Q: What does r²SCAN give for Ti2GaN in R-3m (at 20 GPa) (remark: without LO-TO splitting)?
A: The highest phonon wavenumber at q = 0 (without LO–TO splitting) is 670 cm^-1.

Q: What does GGA-PBEsol give for NiAuCu$_2$Sn$_8$ in I4/mmm (remark: without LO-TO splitting)?
A: The highest phonon wavenumber at q = 0 (without LO–TO splitting) is 160 cm^-1.

Q: What does MACE-MPA-0 (machine-learned potential) give for Ti$_3$Ir$_2$NiSi$_3$ in P-62m (remark: without LO-TO splitting)?
A: The highest phonon wavenumber at q = 0 (without LO–TO splitting) is 320 cm^-1.

Task: estimate the EAM (force field) result for Co2NiAl3 in P4/mmm (remark: without LO-TO splitting).
Answer: highest phonon wavenumber at q = 0 (without LO–TO splitting) 298 cm^-1

Q: What does r²SCAN give for FrScS2 in P63/mmc (on the lattice of FrScSe2) (remark: without LO-TO splitting)?
A: The highest phonon wavenumber at q = 0 (without LO–TO splitting) is 320 cm^-1.

Task: estimate the HSE result for Pt$_2$Al$_3$ in I4/mmm (remark: without LO-TO splitting).
Answer: highest phonon wavenumber at q = 0 (without LO–TO splitting) 420 cm^-1

Q: What does SevenNet-0+D3(BJ) (machine-learned potential) give for Sr$_2$CAs$_2$ClBr in Cm (-0.5% uniaxial strain along [010]) (remark: doubtful: it relaxed to a cell whose proportions differ from the given one's by over 8%; without LO-TO splitting)?
A: The highest phonon wavenumber at q = 0 (without LO–TO splitting) is 1057 cm^-1.

Q: What does GGA-PBEsol give for HfNbMo$_2$ in Fm-3m (remark: without LO-TO splitting)?
A: The highest phonon wavenumber at q = 0 (without LO–TO splitting) is 223 cm^-1.

Q: What does GGA-PBEsol give for Sc$_3$AlN$_4$ in Pmmn (remark: without LO-TO splitting)?
A: The highest phonon wavenumber at q = 0 (without LO–TO splitting) is 711 cm^-1.

Q: What does r²SCAN give for Ir$_2$Pt in Immm (remark: without LO-TO splitting)?
A: The highest phonon wavenumber at q = 0 (without LO–TO splitting) is 164 cm^-1.

Q: What does SOGGA give for GaAlP$_2$ in R-3m (remark: without LO-TO splitting)?
A: The highest phonon wavenumber at q = 0 (without LO–TO splitting) is 469 cm^-1.

Q: What does r²SCAN give for ZnHgS$_2$ in Pmn2$_1$ (-0.75% biaxial strain in the (001) plane) (remark: without LO-TO splitting)?
A: The highest phonon wavenumber at q = 0 (without LO–TO splitting) is 331 cm^-1.

Q: What does r²SCAN give for TiCr$_5$ in C2/m (-2.4% biaxial strain in the (010) plane) (remark: without LO-TO splitting)?
A: The highest phonon wavenumber at q = 0 (without LO–TO splitting) is 383 cm^-1.

Task: estimate the r²SCAN result for NaClF$_2$ in R-3m (remark: without LO-TO splitting).
Answer: highest phonon wavenumber at q = 0 (without LO–TO splitting) 476 cm^-1

Task: estimate the r²SCAN result for Hf$_2$WPd in P4/mmm (+3% uniaxial strain along [110]) (remark: without LO-TO splitting).
Answer: highest phonon wavenumber at q = 0 (without LO–TO splitting) 168 cm^-1

Q: What does r²SCAN give for Ca$_3$PbF$_8$ in Pm-3m (+0.8% biaxial strain in the (001) plane) (remark: without LO-TO splitting)?
A: The highest phonon wavenumber at q = 0 (without LO–TO splitting) is 392 cm^-1.